First-principles data

formula, system, functional, length of the new Si-Br bond in the product (shorter of two) [Å], length of the new Si-Br bond in the product (longer of two) [Å]
"(2×1) Si(100) with Br on every dimer atom, one each", "etch step (*Si)2(*SiBr)SiBr + Br2(g) → (*Si)(*SiBr)SiBr2 + *SiBr (Br2 breaking the Si-Si back bond), 1.18 nm² surface cell", r2SCAN+rVV10, 2.27, 2.29